First-principles data

We ran r²SCAN+rVV10//rev-vdW-DF2 on the reaction SiHI3* → SiI3* + H* on Si-terminated tetragonal WSi2(112) (remark: not checked against measurements; a pose with a barely broken bond is lower) and found that its ΔE_rxn (species adsorbed separately) is -1.61 eV.